Task: estimate the DFT-PBEsol result for Pt2SnBi(100) [Pmmn] (8.4 Å thick film).
Answer: specific surface energy 1.00 J/m^2